[optB88-vdW//rev-vdW-DF2] *C2H2 → *CHC + *H on NiAl(100) (Al-terminated) (remark: not checked against measurements): reaction energy for separately adsorbed reactants and products = 0.50 eV
[RPBE//rev-vdW-DF2] surface step Cu(CF2C(O)CHC(CF3)O)* → Cu* + CF2C(O)CHC(CF3)O* on the Al/Cu-terminated η2-CuAl(001) surface (axes b < c < a) (remark: this method puts whole depositions too far uphill): reaction energy for separately adsorbed reactants and products = -0.40 eV